{"formula": "the aqueous oxidation of the Ge-Ge bond of Ge(OH)2-Ge on an edge of a ten-atom cage cut from germanium and capped with H, as on a (100) face (a cluster model of germanium) by peracetic acid", "case": "3 further explicit waters, etchant at 1 mol/L, multistep oxidation", "xc": "ωB97M-V/SMD//B3LYP-D4", "remark": "this method missed its lab check; B3LYP-D4 and ωB97M-V disagree, so the saddle may be misplaced; probably too high, as this functional overestimates saddles with a long O-O bond; ωB97M-V's barriers for Ge and SiGe are far above those from measured etch rates", "gas-phase electronic part of the Gibbs energy barrier at 25 °C [kJ/mol]": 28.7, "continuum solvation part of the Gibbs energy barrier at 25 °C [kJ/mol]": 0.4, "zero-point part of the Gibbs energy barrier at 25 °C [kJ/mol]": 8.5, "thermal enthalpy part of the Gibbs energy barrier at 25 °C [kJ/mol]": -1.4, "entropic (-TΔS) part of the Gibbs energy barrier at 25 °C [kJ/mol]": 62.1}
{"formula": "Cu", "sg": "Fm-3m", "case": "ordered alloy with Ge on 1 of 16 Cu sites, neutral Cu15Ge cell of symmetry Im-3m, in tension along [110], other stresses relaxed", "xc": "r2SCAN", "transverse strain (along [001], at 1% tensile strain) [%]": -0.8, "transverse strain (along [001], at 2.5% tensile strain) [%]": -2.2, "transverse strain (along [001], at 5% tensile strain) [%]": -4.5, "transverse strain (along [001], at 6.2% tensile strain) [%]": -5.8, "transverse strain (along [001], at 7.5% tensile strain) [%]": -7.2, "transverse strain (along [001], at 8.1% tensile strain) [%]": -7.9}
{"formula": "W-site Pb in free-standing 2H-WSe2 single layer", "xc": "HSE06", "remark": "such values missed their lab check", "transition level above valence band (+1/0) [eV]": 0.25, "transition level below conduction band (+1/0) [eV]": 1.83, "transition level relative to the vacuum level (+1/0) [eV]": -5.22, "transition level above valence band (0/-1) [eV]": 1.07, "transition level below conduction band (0/-1) [eV]": 1.01, "transition level relative to the vacuum level (0/-1) [eV]": -4.40}
{"formula": "layer of F atoms adsorbed on the Mo(110) surface", "case": "F coverage of 10.7 atoms/nm²", "xc": "r²SCAN+rVV10 on rescaled rev-vdW-DF2 geometries", "remark": "the same calculation in rev-vdW-DF2 missed its lab check on pure metals", "mean adsorption energy per F atom (F taken from gaseous HF minus ½ H2, negative if exothermic) [eV]": -1.53}
{"formula": "amorphous phase of In-Ga-Zn-O with 1:4:1 cation stoichiometry", "case": "O atom (neighbours Ga at 1.91 Å (which has 5 O), Zn at 1.92 Å (4 O), In at 2.44 Å (6 O)), quenched structure 3, no defects, broadening of 1 eV, energy axis shifted so the ZnO peak matches experiment", "xc": "r²SCAN with a full core hole", "remark": "not checked against measurements; a learned potential made the glass", "peak cross-section of the O K-edge absorption (1st of 4 peaks) [Mb]": 1.21, "peak cross-section of the O K-edge absorption (2nd of 4 peaks) [Mb]": 0.65, "peak cross-section of the O K-edge absorption (3rd of 4 peaks) [Mb]": 0.61, "peak cross-section of the O K-edge absorption (4th of 4 peaks) [Mb]": 0.47}
{"formula": "α-quartz SiO2", "sg": "P3221", "case": "P on Si's site next to S on O's site, charge 0, spin 1/2, about C1 symmetry", "xc": "DD-PBE0 on HSE06 geometries", "remark": "this charge is never the stable one", "net spin on all the O atoms [electrons]": 0.23, "net spin on all the P atoms [electrons]": 0.40, "net spin on all the S atoms [electrons]": 0.35, "net spin on all the Si atoms [electrons]": 0.01}
{"formula": "Cd adatom on free-standing 1L 1H-WS2 with one top-face S atom exchanged for O", "xc": "RPBE on r²SCAN+rVV10 geometries", "remark": "not checked against measurements", "barrier to pass through the sheet from where it lands (from above) [eV]": 9.25, "barrier to pass through the sheet from where it lands (from below) [eV]": 9.33}
{"formula": "a Si dangling bond (backed by two Si and one O) with Sb in place of the Si near the interface of La-doped HfO2/SiO2 on Si(001)", "case": "0.4 Å into the Si from interface 4, the lower (001) face of Si against SiO2", "xc": "HSE06", "remark": "one site in one model", "net spin moment (charge state 0) [μB]": 0.00, "length of the Sb atom's shortest bond, to O (charge state 0) [Å]": 1.991, "intrinsic atomic orbital (IAO) charge of the Sb atom (charge state 0) [e]": 0.63}
{"formula": "cubic diamond (carbon)", "case": "vanadium at a substitutional site, total magnetic moment 0 μB for q = +1 and 1 μB for q = 0", "xc": "HISS", "mass-weighted displacement ΔQ between the charge states (+1/0) [amu^½ Å]": 3.93, "largest displacement of an atom between the charge states (+1/0) [Å]": 0.52}
{"formula": "gaseous ScCl2(AsH3)", "case": "name: (arsine)dichloroscandium", "xc": "ωB97M-V//ωB97X-D3(BJ)", "remark": "not checked against measurements", "adiabatic electron affinity (the anion is in loosely held pieces) [eV]": 0.99}
{"formula": "otherwise clean GaN(10-10) containing one Mg in the nearest equivalent top site not bonded to the site", "case": "reaction NH3(g) + CH3* → NH2* + CH4(g) (exchange with a surface group; the molecule's H atom bonds to the surface group's C atom, and the rest of the molecule stays on the surface) at a surface Ga atom, H adsorbed on a neighbouring N atom, 1.32 nm² slab cell", "xc": "transition-state theory on RPBE//r²SCAN+rVV10", "remark": "not checked against measurements", "log10 of the rate of crossing the barrier in s⁻¹ (from the gas at 1 Torr, per free site, 700 °C)": -1.3, "log10 of the rate of crossing the barrier in s⁻¹ (from the gas at 1 Torr, per free site, 900 °C)": -0.7, "log10 of the rate of crossing the barrier in s⁻¹ (from the gas at 1 Torr, per free site, 1100 °C)": -0.2, "log10 of the rate constant of crossing the barrier in s⁻¹ (from the adsorbed state, 700 °C)": 5.6, "log10 of the rate constant of crossing the barrier in s⁻¹ (from the adsorbed state, 900 °C)": 6.9, "log10 of the rate constant of crossing the barrier in s⁻¹ (from the adsorbed state, 1100 °C)": 7.8}
{"formula": "amorphous phase of In-Ga-Zn-O with 5:1:3 cation stoichiometry", "case": "O atom (bonded to 2 In and 2 Zn; 3.69 Å from the defect) at an O vacancy (charge 0; the missing O was bonded to 2 In and 2 Zn; nearest metals Zn at 1.6 Å, Zn at 1.7 Å, In at 2.0 Å, In at 2.3 Å and Ga at 3.3 Å)", "xc": "r2SCAN", "remark": "not checked against measurements; a learned potential made the glass; the structure isn't a minimum in HSE06; with the core hole its sign may differ", "initial-state O 1s binding-energy shift (relative to its element's mean in the defect-free film) [eV]": 0.30, "initial-state O 1s binding-energy shift (relative to the same atom without the defect) [eV]": 0.08}
{"formula": "water-induced rupture of the Ge–Ge bond in the model germanium cluster GeH(GeH3)(OH)-GeH3 with the aid of NH3 in aqueous medium", "case": "3 added explicit waters, c(etchant) = 1 mol/L, along the associative path", "xc": "r²SCAN-D4/SMD//B3LYP-D4", "remark": "this method missed its lab check; the change with temperature is unreliable; ωB97M-V's barriers for Ge and SiGe are far above those from measured etch rates", "log10 of the Eyring rate per bond in s⁻¹ (80 °C, 1 mol/L of etchant)": -3.2}
{"formula": "Hf0.5Zr0.5O2 (polar orthorhombic, No. 29) doped with Al and W on 6.25% and 3.12% of the cation sites respectively", "case": "stress-free, one Zr15Hf14Al2WO64 SQS, homogeneous ferroelectric reversal along the tetragonal-mediated path", "xc": "r²SCAN+rVV10", "remark": "the tetragonal structure is distorted", "mean travel of the anions relative to the cations [Å]": 0.508, "effective charge of an anion over its travel [e]": -1.95}
{"formula": "non-crystalline In-Zn oxide of metal composition In:Zn = 5:1", "case": "In atom (bonded to 6 O; 2.57 Å from the defect) at interstitial H (charge -1; as a hydroxyl; nearest metals In at 2.5 Å, In at 2.6 Å, In at 2.6 Å, In at 2.8 Å and In at 2.9 Å)", "xc": "LAK on r²SCAN geometries", "remark": "such values missed their lab check, which had only other elements; a learned potential made the glass; it may ionize in a larger cell; metals trap two of the electrons, and in HSE06 such forms are almost never as stable as charge +1", "quadrupole coupling C_Q of ¹¹⁵In [MHz]": 238}
{"formula": "(001) SnF4", "case": "ligand transfer F* + Hhfac → hfac* + HF, which hands hfac to a top Sn atom (originally bonded to 6 F), lateral cell area of 1.65 nm²", "xc": "HSE06-D3(BJ)//r²SCAN+rVV10", "remark": "r2SCAN+rVV10 missed its lab check on barriers; a higher saddle may lie on the way", "activation barrier (from the adsorbed state) [eV]": 0.48, "transition-state energy (relative to the separated reactants) [eV]": 0.18, "reverse barrier (from the adsorbed products) [eV]": 0.01}
{"formula": "hydroxylated (0001) surface of α-Al2O3 with a bridging OH density of 15.3 nm⁻²", "case": "N atom (in a molecule with no bond to the surface; bonded to 2 H and C; accepting an H bond from O) of intact adsorbed (3-aminopropyl)triethoxysilane, 0.73 nm⁻² coverage", "xc": "PBEsol ΔSCF on r²SCAN+rVV10 geometries", "remark": "not checked against measurements", "core-level N 1s binding-energy shift (relative to N bonded to 2 H and C in gaseous APTES) [eV]": -0.75}
{"formula": "antipolar orthorhombic (Pbca) HfO2 with Ce on 12.5% of the cation sites", "case": "clamped to the polar phase's (111) plane at 0% biaxial strain, in its own lowest orientation, one quasi-random Hf28Ce4O64 cell", "xc": "r²SCAN+rVV10", "mean Bader charge of Ce [e]": 2.41, "mean Bader charge of Hf [e]": 2.73, "mean Bader charge of O [e]": -1.35}
{"formula": "CH3CH2I* → C2H5* + I* on Cp-precovered Rh(111) (1.9 Cp/nm²)", "case": "simulation cell of 1.57 nm² in the surface plane", "xc": "RPBE//rev-vdW-DF2", "remark": "the reactant is unbound in this method, so this means little", "activation barrier from the adsorbed reactant [eV]": 0.53}
{"formula": "a 3-atom Nb cluster on a free monolayer of MoS2, with one top S in 16 missing", "case": "lowest flat-lying form", "xc": "r²SCAN+rVV10", "remark": "the flat form isn't level", "shortest Nb-Nb distance within the cluster [Å]": 2.48, "shortest distance to a surface S atom [Å]": 2.40, "net Bader charge on the cluster [e]": 1.68, "net Hirshfeld spin moment on the cluster [μB]": 0.9, "adhesion energy against the free cluster frozen in this shape (positive if bound) [eV]": 7.53}
{"formula": "Zn-doped zinc-blende BeO (33.3% of cations replaced)", "case": "σ = 0, single SQS configuration, Be32Zn16O48", "xc": "r²SCAN+rVV10", "volume per cation site [Å³]": 16.49}
{"formula": "first intermediate in the aqueous cleavage of the Si-N bond of SiCl(OH)2-NHSiH3 (a cluster model of nitride with leftover Cl) by H2PO4⁻", "case": "3 further explicit waters, etchant at 1 mol/L, associative path; at this point: adduct", "xc": "ωB97M-V/SMD//B3LYP-D4", "Si-N Wiberg bond order (bond to the leaving group)": 0.78, "intrinsic atomic orbital charge on the central Si [e]": 1.75, "intrinsic atomic orbital charge on the leaving N [e]": -1.19}
{"formula": "Si(100)-(2×1), with one H on each dimer atom", "case": "etch step Br2(g) → Br (on a further Si and a further Si) + Br (on a further Si), with the surface's Si-Si parted (the first reaction of Br2 near the Si-Si back bond of (*Si)2SiBr2; once the site has reacted with 1 HBr), 1.18 nm² cell", "xc": "r²SCAN+rVV10", "remark": "this method missed its lab check on barriers; a lower path may exist; another bond may react more easily", "activation barrier (from the adsorbed state) [eV]": 0.45, "transition-state energy (relative to the separated reactants) [eV]": 0.07, "reverse barrier [eV]": 0.67, "overall barrier (largest rise from any state to a later one) [eV]": 0.45}
{"formula": "antipolar orthorhombic (Pbca) Hf0.5Zr0.5O2 with Ga on 12.5% of the cation sites and compensating vacancies on 3.12% of the O sites", "case": "clamped to the polar phase's (001) plane at -2% biaxial strain, in its own lowest orientation, one quasi-random Hf14Zr14Ga4O62 cell", "xc": "r²SCAN+rVV10", "mean Bader charge of Ga [e]": 2.01, "mean Bader charge of Hf [e]": 2.72, "mean Bader charge of Zr [e]": 2.68, "mean Bader charge of O [e]": -1.35}